DFT results

DFT-PBE predicts that orthorhombic Hf2 Mo1 O8 Zr1 in Amm2, No. 38 (remark: doubtful: differences from other cells or methods may come from unequal k-meshes, smearings or other settings) has a maximum spin magnetic moment on a single atom of 1.140 Bohr magnetons.